According to PBE, a neutral As vacancy (next to 1 Al and 3 Ga) in Ga2AlAs3 (space group Cm) (30-atom cell, from the pure elements) (remark: doubtful: it includes the strain energy of another functional's geometry) has a defect formation energy of 3.1 eV.
At the PBEsol level, a neutral Al-on-Sc antisite (site 2 of 2) in Sc3AlN4 (space group Pmmm) (under +0.75% of biaxial strain in the (100) plane ({110} on the underlying cubic axes), 32-atom cell, from the pure elements) shows a defect formation energy of 2.3 eV.
At the r2SCAN+SOC level, neutral Fᵢ in BaCaGa₄P₄ (space group P3̄m1) (30-atom simulation cell, with respect to the elemental phases) (remark: doubtful: it includes the strain energy of another functional's geometry) shows a defect formation energy of -3.7 eV.
According to r²SCAN, neutral V(Zr) (site 3 of 3) in Hf₃N₄O₆Zr₃ (space group Cm) (32-atom simulation cell, with respect to the elemental phases) has a defect formation energy of 13.5 eV.
At the PET-OMAD-S (machine-learned potential) level, neutral Te(Mo) (site 2 of 2) in MoTe₄W (space group Pm) (24-atom simulation cell, with respect to the elemental phases) (remark: doubtful: it includes the strain energy of another functional's geometry) shows a defect formation energy of 1.9 eV.
According to PBE, neutral Al(Zr) in AlCZr₂ MAX phase (space group P6₃/mmc) (32-atom simulation cell, with respect to the elemental phases) (remark: doubtful: it includes the strain energy of another functional's geometry) has a defect formation energy of 2.0 eV.
According to LDA, neutral V(N) in Ca₂N₂Zn (space group I4/mmm) (25-atom simulation cell, with respect to the elemental phases) (remark: doubtful: it includes the strain energy of another functional's geometry) has a defect formation energy of 2.2 eV.
At the PBE+D3 level, neutral As(Ga) (next to 2 As and 2 P) in Al₃As₂Ga₂P₃ (space group Cm) (30-atom simulation cell, with respect to the elemental phases) (remark: doubtful: it includes the strain energy of another functional's geometry) shows a defect formation energy of 2.1 eV.
According to PBE, a neutral Ag vacancy in AgHgAsS3 (space group Cc) (36-atom cell, from the pure elements) (remark: doubtful: it includes the strain energy of another functional's geometry) has a defect formation energy of 0.9 eV.
At the PET-MAD-S 1.6 (machine-learned potential) level, neutral Nᵢ in AlN₂Sc (space group R3̄m) (32-atom simulation cell, with respect to the elemental phases) shows a defect formation energy of 3.4 eV.
At the PET-OMat-S+D3(BJ) (machine-learned potential) level, a neutral Al vacancy (site 2 of 3) in InGa2Al3N6 (space group Cm) (36-atom cell, from the pure elements) shows a defect formation energy of 9.5 eV.
At the PBE level, neutral V(Si) (site 1 of 2) in LaO₈Si₂Ta (space group I4̄m2) (36-atom simulation cell, with respect to the elemental phases) (remark: doubtful: it includes the strain energy of another functional's geometry) shows a defect formation energy of 9.0 eV.
According to PET-OMAD-S (machine-learned potential), neutral V(Si) in GePd₃Pt₃Si₂ (space group P31m) (27-atom simulation cell, with respect to the elemental phases) has a defect formation energy of 3.0 eV.
At the RPBE level, neutral V(Mo) in MoSe₂Te₂W (space group P3m1) (24-atom simulation cell, with respect to the elemental phases) (remark: doubtful: it includes the strain energy of another functional's geometry) shows a defect formation energy of 3.6 eV.
At the rVV10 level, neutral V(O) (next to 1 Mg, 2 Si and 1 Zn) in MgO₄SiZn (space group Imma) (28-atom simulation cell, with respect to the elemental phases) (remark: doubtful: it includes the strain energy of another functional's geometry) shows a defect formation energy of 5.7 eV.
At the PBE+D3(BJ) level, neutral Liᵢ in AlSb (32-site supercell, μ_Sb at the Sb-rich limit) shows a defect formation energy of 0.4 eV.
According to PBE, a neutral Sn vacancy (next to 1 Ge and 3 Sn) in GeSn7 (space group P-43m) (32-atom cell, Sn-rich) (remark: doubtful) has a defect formation energy of 1.9 eV.
According to SevenNet-0 (machine-learned potential), neutral V(Se) (next to 2 Mo and 1 W) in Mo₃S₅Se₃W (space group Pm) (24-atom simulation cell, with respect to the elemental phases) (remark: doubtful: it includes the strain energy of another functional's geometry) has a defect formation energy of 2.2 eV.
According to MACE-MPA-0 (machine-learned potential), neutral V(Sc) in L12 Pt₃Sc (space group Pm3̄m) (32-site supercell, μ_Pt at the Pt-rich limit) has a defect formation energy of 0.6 eV.
According to r²SCAN, a neutral Al-on-Co antisite in CoAl2O4 (space group Fd-3m) (56-atom cell, from the pure elements) has a defect formation energy of -2.5 eV.
According to SevenNet-0 (machine-learned potential), neutral Ga(La) in GaLaO₃ (space group Imma) (30-atom simulation cell, with respect to the elemental phases) has a defect formation energy of 6.0 eV.
At the PBEsol level, neutral Co(Ru) in Co₃RuSi₄ (space group R3) (32-atom simulation cell, with respect to the elemental phases) shows a defect formation energy of -0.2 eV.
At the r²SCAN level, neutral V(Ti) in C49 Si₂Ti (space group Cmcm) (30-site supercell, μ_Si at the Si-rich limit) shows a defect formation energy of 1.4 eV.
At the PBEsol level, neutral V(F) (site 1 of 3) in Al₂F₈KRb (space group Cmmm) (24-atom simulation cell, with respect to the elemental phases) shows a defect formation energy of 6.6 eV.